Simulation summary

1. BiCl3 [R32]: HSE06 calculated least direct gap 3.26 eV
2. TaCsOF4 [C2/m]: r²SCAN calculated band gap 4.95 eV
3. ZrMg2Ca2N4 [R-3m]: GGA-PBEsol electronic permittivity 7.69, lowest optical vibration at Γ 79 cm⁻¹, highest vibration at Γ, with the longitudinal shift 655 cm⁻¹, static birefringence 3.73, lowest polar vibration 79 cm⁻¹
4. Hg2AlF5·2H2O [I4cm]: the Bethe-Salpeter equation (on r2SCAN's bands) binding energy of the lowest singlet exciton by the Bethe-Salpeter equation 0.851 eV, height of the first bright exciton above the lowest singlet 0.000 meV, separation of the lowest singlet from the first that isn't dark 0.000 meV, total oscillator strength of the first bright exciton 1.04 per nm³, best-polarised oscillator strength of the first bright exciton 1.6 per nm³, height of the lowest singlet exciton above the lowest triplet 879.8 meV